[r2SCAN] MgY3O [Pm-3m, no. 221]: bulk modulus = 74 GPa